Calculated properties

| Compound | Symmetry | System | Functional | Remark | Result |
|---|---|---|---|---|---|
| low-density amorphous InGaZnO4 (5.53 g/cm³) | - | Zn atom (neighbours O at 1.89 and 1.93 Å; H at 1.68 and 1.75 Å; nearest metal Ga at 3.15 Å; 1.68 Å from the defect) at an O vacancy holding two H (charge +1; as two H on metals; the missing O was bonded to 1 Ga and 2 Zn; nearest metals Zn at 1.8 Å, Ga at 2.2 Å, Zn at 2.5 Å, Zn at 3.3 Å and Ga at 3.7 Å) | DFT (r2SCAN) | a learned potential made the glass; the structure isn't a minimum in HSE06; this form is never the stable one in HSE06 | s-projected atomic spin population (PAW sphere) -0.011 electrons; l = 1 projected spin population in the atom's PAW augmentation sphere 0.010 electrons; d-projected spin population within the atomic PAW sphere 0.054 electrons |
| Al vacancy on Li-terminated L12 Al3Li(100) | - | top atoms rearranged into the most stable geometry found in the bulk-terminated surface cell | r2SCAN + transition-state theory with r2SCAN vibrations | this method missed its lab check on pure metals' adatoms; this form of the face wouldn't be stable in equilibrium | log10 of the defect diffusivity in cm²/s at 300 °C -7.5 |
| amorphous Al2O3 with 7.2 OH per nm² | - | reaction [C5H7O2]* + Ru(tmm)(CO)3 → [C5H7O2]Ru(tmm)(CO)2* + CO (Ru(tmm)(CO)3 = tricarbonyl(trimethylenemethane)ruthenium) at a full inhibitor layer of acetylacetone (enol) (bound by Hacac + OH* → C5H7O2* + H2O; 3.6 per nm²), 1.11 nm² cell, gas at 10 Pa | transition-state theory on r2SCAN+rVV10 | not checked against measurements; an unconfirmed saddle; one patch of a glass that a learned potential made; the slab has a lower form; with estimated vibrations | log10 of the site-normalised net rate (s⁻¹) at 150 °C, parallel reactions not considered -17.1; log10 of the site-normalised net rate (s⁻¹) at 250 °C, parallel reactions not considered -14.1; log10 of the site-normalised net rate (s⁻¹) at 350 °C, parallel reactions not considered -12.1 |
| polar orthorhombic (Pca21) ZrO2 with In on 6.25% of the cation sites and compensating vacancies on 1.56% of the O sites | - | film orientation (001), biaxial strain +2%, alloy model: one Zr30In2O63 SQS, domain state: single, tensor axes: 1 = long axis, 3 = P direction from the fluorite reference | DFT (r2SCAN) | not checked against measurements | piezoelectric stress coefficient e33 -1.88 C m⁻²; piezoelectric stress coefficient e31 -3.17 C m⁻²; piezoelectric stress coefficient e32 -1.99 C m⁻²; piezoelectric stress coefficient e15 -0.49 C m⁻²; piezoelectric stress coefficient e24 0.54 C m⁻² |
| bare TiN(100) | - | ordered monolayer of the phosphonic acid C12H11O3P (R-PO(OH)2 → RPO3H* + ½ H2, R = biphenyl-4-yl), 3.74 molecules per nm², 1 per cell | rev-vdW-DF2 | this kind of calculation missed its lab check; such tilts were far too large | tilt angle of the tails relative to the surface normal 35 degrees |
| initially bare W(110), after adsorbing 1.2 F per nm² | - | reaction HF(g) → F(surface) + 1/2 H2(g), 0.85 nm² cell | r2SCAN+rVV10 | this method missed its lab check | mean energy of reaction for building up this coverage from zero -1.30 eV |
| a-Si3N4 with an areal density of 4.3 per nm² for NH2 and 4.3 per nm² for NH | - | reaction MoO2Br2 → MoO2Br2* (in which the surface's Si-N bond parts) at a full inhibitor layer of acetic acid (bound by AcOH + NH2* → C2H3O2* + NH3; 4.3 per nm²), less one molecule per cell,, 1.16 nm² supercell, gas pressure 10 Pa | transition-state theory on r2SCAN+rVV10 | not checked against measurements; its edge-sharing tetrahedra may be unusually reactive; one patch of a glass that a learned potential made; the slab has a lower form; with estimated vibrations | log10 of the first-order pre-exponential factor for reaction of the adsorbed species in s⁻¹ at 400 °C 12.8; log10 k_fwd (k_fwd in s⁻¹, adsorbed reactant) at 400 °C 3.8 |
| Si | - | Tc_i, charge -1, spin 1, about Td symmetry, nucleus: Si with 4 Si at 2.35 to 2.38 Å and 1 Tc at 2.72 Å, 2.72 Å from the atom with the most spin, mean of 6 alike | r2SCAN on HSE06 geometries | sensitive to the k-mesh | site spin magnetisation (Voronoi-cell integration) 0.002 electrons |
| amorphous In-Ga-Zn-O (In:Ga:Zn = 1:4:1) | - | O atom (bonded to 3 Ga at 1.86 to 1.92 Å), quenched, defect-free, sample ID 2 | HSE06 on r2SCAN geometries | such values missed their lab check; a learned potential made the glass | ¹⁷O quadrupolar coupling constant C_Q 5.73 MHz |
| gas-phase ligand-exchange reaction SiH2I2 + AlH3 → SiH3I + AlH2I | - | - | transition-state theory with Eckart tunneling on PW6B95-D3(BJ)//ωB97X-D3(BJ) | not checked against measurements; overstated, as the saddle lies below the reactants | log10 k at 100 °C (high-pressure limit, k in cm³ molecule⁻¹ s⁻¹) -12.5; log10 k at 200 °C (high-pressure limit, k in cm³ molecule⁻¹ s⁻¹) -12.7; log10 k at 300 °C (high-pressure limit, k in cm³ molecule⁻¹ s⁻¹) -12.8; log10 k at 400 °C (high-pressure limit, k in cm³ molecule⁻¹ s⁻¹) -12.8 |
| a (001) superlattice of perovskite SrTiO3 and CaHfO3 | - | 1 and 1 cation planes in turn, stress-free, space group Pc, pseudocubic axes a ≤ b, single domain at 0 K and fixed strain | r2SCAN+rVV10 with PBEsol's Born charges and ε∞ | this method missed its lab check; the cell is polar, so this may be a frozen ferroelectric's response; omits the quantum motion that keeps real SrTiO3 non-polar | εr (E ⊥ layers, between ±1 MV/cm) 51.7; polarization induced by 1 MV/cm (normal to the layers, in the stiffer sense) 4.30 μC/cm²; energy density stored at 1 MV/cm (normal to the layers, in the stiffer sense) 2.10 J/cm³; polarization induced by 1 MV/cm (normal to the layers, in the softer sense) 4.67 μC/cm²; energy density stored at 1 MV/cm (normal to the layers, in the softer sense) 2.36 J/cm³ |
| OH-terminated α-cristobalite SiO2(101) bearing 4.9 single Si–OH groups per square nanometer | - | Si atom (in Cl4Si2; bonded to Cl and Si, and to O of the surface) of the adsorbed product of the step O-Si(SiCl3)Cl2* + H → O-Si(SiCl3)Cl* + HCl (earlier: Si2Cl6 binds at O-H and loses Cl as HCl; SiCl3 = trichlorosilyl), adsorbed at an areal density of 0.61/nm² | r2SCAN on r2SCAN+rVV10 geometries | the product may have lower forms | Bader effective charge of silicon in the ground state 1.69 e; Bader charge on core-ionised Si, counting the hole's positive charge 1.24 e; ground-state local spin moment of Si 0.27 μB; m_spin at the Si site (core hole present) 0.31 μB; screening electrons gained by the adsorbate with the core hole (Bader count, which overstates charge transfer) 0.25 |
| HF attack on SiH3-OH in water with cleavage of the Si-O bond | - | 3 additional explicit water molecules, 1 M etchant, associative mechanism | LC-ωPBE-D3(BJ)/SMD//B3LYP-D4 | this method missed its lab check | complexation free energy at 25 °C (reactant complex minus separated reactants) 16.9 kJ/mol; Gibbs free energy at 25 °C of adduct intermediate Int1 referenced to the infinitely separated reactants 53.0 kJ/mol; free energy of intermediate 2 (an adduct) with respect to the isolated reactants at 25 °C 12.3 kJ/mol; ΔG of the product complex vs. separated reactants (25 °C) 10.9 kJ/mol |
| oxygen vacancy in amorphous In–Zn–O (In:Zn = 1:3) | - | structure 6, 153 atoms per cell, EF = EC, μ = ½E(O2) | HISS | a learned potential made the glass; not checked against measurements; corrected for the glass's own relaxation | ΔEf(min) + ΔEm(long-range) for charge state +2 4.20 eV |
| amorphous In-Ga-Zn-O (In:Ga:Zn = 5:1:3) | - | Zn atom (bonded to 5 O at 1.93 to 2.37 Å), quenched, defect-free, sample ID 2 | r2SCAN with semicore states | such values missed their lab check; a learned potential made the glass | zinc-67 quadrupolar coupling C_Q 16.6 MHz |
| gaseous TaO(OiPr)2 | - | name: diisopropoxooxotantalum | ωB97M-V//ωB97X-D3(BJ) | not checked against measurements | EA (adiabatic) 1.02 eV |
| dissociation of adsorbed NH2N into adsorbed NHN and H on Ni(111) | - | - | optB88-vdW//rev-vdW-DF2 | the same calculation in rev-vdW-DF2 missed its lab check | forward activation barrier from the adsorbed reactant 1.25 eV |
| an antiparallel bilayer of PtS2 on H-MoTe2 midway between AbA BaC and AbA CbA stacking | - | sites lettered from the bottom, anions in capitals, strained to a common lattice | optB86b-vdW | not checked against measurements | potential step ΔV (upper minus lower vacuum) -311.7 mV |
| clean Mo(110) | - | surface Mo atom (bonded to 10 Mo, and to N of the adsorbate; 0.1 Å above the adsorbate-free surface's top heavy atom; one of 2 alike) beside the adsorbed product of the step SiMe3(NMe2) → SiMe3* + NMe2*, adsorbed at an areal density of 0.89/nm² | PBEsol ΔSCF on r2SCAN+rVV10 geometries | its lab check passed, but had no case like this; the product may have lower forms | Mo 3d5/2 core-electron binding energy (CEBE) from EF on a scale anchored to one measured line 227.74 eV; XPS chemical shift of Mo 3d5/2 from the substrate component -0.15 eV |
| La3Pd4Zn4 | Immm | r2SCAN structure, axes a < b < c | DFT-PBEsol | - | ballistic conductance per unit area across the (111) plane 0.487 ×10¹⁵ S/m² |
| gaseous VCl3I | - | name: trichloroiodovanadium | B2GP-PLYP-D3(BJ)//ωB97X-D3(BJ) | not checked against measurements; probably a little low, as the bonds to iodine come out too short | EA (vertical) 3.15 eV |
| amorphous In-Ga-Zn-O (In:Ga:Zn = 2:1:2) | - | Zn atom (bonded to 4 O; 3.92 Å from the defect) at interstitial H (charge -1; as H on metal; nearest metals In at 1.9 Å, In at 2.0 Å, Zn at 3.1 Å, Zn at 3.2 Å and In at 3.3 Å) | DFT (r2SCAN) | such values missed their lab check; a learned potential made the glass; the structure isn't a minimum in HSE06; usually not the lowest form at this charge | zinc-67 quadrupolar coupling C_Q 27.6 MHz; EFG asymmetry parameter η 0.64 |
| SiC | F-43m | recoiling C atom, bonded to 4 Si, 184-atom cell at 0 K, kicked about 3° off [111], 68° from pointing at a bonded neighbour, on a line that passes 1.6 Å from the Si atom 3.2 Å ahead, one trajectory after a recoil of 20.6 eV | RPBE on r2SCAN geometries | not checked against measurements | stored energy of the relaxed damage 5.98 eV |
| Σ11 (441)/(-2-25)[1-10] asymmetric tilt grain boundary in bcc Ta | - | - | LAK + Landauer transport | the same calculation in r2SCAN missed its lab check; may depend on the cell's size | resistance-area product 1.02 fΩ m²; electron reflection coefficient R (mean), (441) side incidence 62.3 %; electron reflection coefficient R (mean), (-2-25) side incidence 62.7 %; areal Landauer conductance 0.6147 ×10¹⁵ S/m² |
| aqueous cleavage of the Si-O bond of Si(OH)2(O⁻)-OSiH3 (a cluster model of SiO2 in an alkali) by HF with H3O⁺ | - | 1 M pre-complexed etchant, +3 explicit H2O, associative route | LC-ωPBE-D3(BJ)/SMD//B3LYP-D4 | this method missed its lab check | complexation free energy at 25 °C (reactant complex minus separated reactants) -74.7 kJ/mol; relative Gibbs energy of TS1 (Si-F formation, 25 °C, separated reactants taken as zero) -39.6 kJ/mol; Gibbs free energy at 25 °C of adduct intermediate Int1 referenced to the infinitely separated reactants -58.4 kJ/mol; ΔG(separated reactants → TS2) at 25 °C (H transfer) -55.4 kJ/mol; free energy of intermediate 2 (an adduct) with respect to the isolated reactants at 25 °C -56.1 kJ/mol; ΔG of the product complex vs. separated reactants (25 °C) -87.0 kJ/mol |
| electron-impact fragmentation of CF3CO gas into a rearranged CF3C⁺ cation and the atomic anion O⁻ | - | parent molecule: trifluoroacetyl radical | ωB97M-V//ωB97X-D3(BJ) | not checked against measurements | thermochemical threshold at 0 K 14.95 eV |
| CNH2 adsorbate on Mo5Si3(110), Si-terminated | - | - | rev-vdW-DF2 | - | q_ads (Bader) -0.42 e; work function change upon adsorption at one adsorbate per 1.01 nm² -0.75 eV; wavenumber of the stiffest harmonic adsorbate mode 3468 1/cm |
| AlH(acac) adsorbed on the Ir(111) surface | - | acac: acetylacetonate | RPBE//rev-vdW-DF2 | the same calculation in rev-vdW-DF2 missed its lab check | formation energy relative to Al(s), CH4(g), H2O(g) and H2(g) 2.86 eV |
| ScSi | Cmcm, #63 | (010) face, outer planes as cut: Sc/Si/Si/Sc at depths of 0.0/0.6/2.2/2.7 Å, axes: 4.0 × 9.9 × 3.7 Å | optB88-vdW//rev-vdW-DF2 | not checked against measurements | surface energy per unit area 1.31 J/m² |
| the gas-phase dissociative ionization e⁻ + Si2H5 → SiH2⁺ + SiH3 + 2 e⁻ | - | - | ωB97M-V//ωB97X-D3(BJ) | not checked against measurements | thermochemical threshold at 0 K 11.35 eV |
| clean Ru(0001) | - | O atom (bonded to H and C, and to Ru of the surface) of intact adsorbed iPrOH, adsorbed at an areal density of 0.99/nm² | RPBE ΔSCF on r2SCAN+rVV10 geometries | - | O 1s core-electron binding energy (CEBE) from EF on a scale anchored to one measured line 532.77 eV |
| N dangling bond (backed by two Si) with added H near the interface of SiO2 on Si3N4 | - | z = 6.0 Å into amorphous Si3N4, with z = 0 at interface 2 | DFT (r2SCAN) | one site in one model; a lower structure may be missing; not checked against measurements | E_reaction (passivation, H2 reservoir) at EF = E_midgap of amorphous Si3N4, negative for exothermic -1.52 eV |